DFT results

VIBr$_{2}$ (P-1) by r²SCAN+U+rVV10 -> density 4.61 g cm⁻³, decomposition energy (negative if stable) 19 meV per atom
Bi$_{7}$O$_{12}$ (R-3) by r2SCAN -> magnetic moment 0.0 μB/atom
CsCu$_{3}$Se$_{2}$ (R-3m) by DD-r²SCANH with spin-orbit coupling -> offset of the lowest direct gap above the band gap computed with DD-r²SCANH 0.00 eV
KCr$_{2}$F$_{6}$ (P2$_{1}$2$_{1}$2$_{1}$) by r²SCAN+U -> theoretical bandgap energy 2.6 eV
Mn$_{5}$Co$_{3}$Sb$_{4}$ (R3m) by r2SCAN -> magnetic moment 1.2 μB/atom
CoV$_{2}$O$_{5}$F$_{2}$ (C2/m) by r²SCAN+U -> density 4.04 g cm⁻³
Cs$_{4}$InSbCl$_{12}$ (P4/mmm) by r²SCAN+rVV10 -> volume 30 A^3/atom
Ag$_{3}$IrO$_{4}$ (P-1) by r2SCAN -> enthalpy of formation -0.4 eV/atom